Simulation summary

palladium cobalt nickel germanide (PdCo2NiGe2) (P3m1), substitutional iron impurity at the nickel site (Fe_Ni), sublattice concentration 1/6; HSE (remark: doubtful); net μ_spin per cell 21.27 μB
glaserite-type V2YK3O8, substitutional chlorine impurity at the oxygen site (Cl_O) (2-fold site), Cl doping level: 12.5%; BLYP; net μ_spin per cell 1 μB; maximum local spin moment 0.874 μB
calcium lanthanum silver fluoride (Ca2LaAgF8) (I4/mmm), neutral calcium vacancy (V_Ca), periodic cell with 24 atoms; GGA-PBEsol; net μ_spin per cell 2 μB; maximum local spin moment 0.554 μB
cerium iridium germanide (CeIrGe3) (I4mm), substitutional silicon impurity at the germanium site (Si_Ge) (4-fold site), sublattice concentration 1/15; GGA-PBEsol; net μ_spin per cell 2.443 μB; maximum local spin moment 0.461 μB